vdW-DF-C09 predicts that TiGe (P63/mmc) (remark: without LO-TO splitting) has a highest Γ-point phonon frequency of 326 cm⁻¹.
DFT (PBEsol) gives BaAsF (Cmcm) (remark: without LO-TO splitting) a highest Γ-point phonon frequency of 245 cm⁻¹.
SevenNet-0 (machine-learned potential) gives In2Ga2As3Sb (P3m1) (at 0.5 GPa) (remark: without LO-TO splitting) a highest Γ-point phonon frequency of 218 cm⁻¹.
r2SCAN meta-GGA gives ordered AlP₀.₅As₀.₂₅Sb₀.₂₅ (P4̄2m, #111) (remark: without LO-TO splitting) a highest Γ-point phonon frequency of 407 cm⁻¹.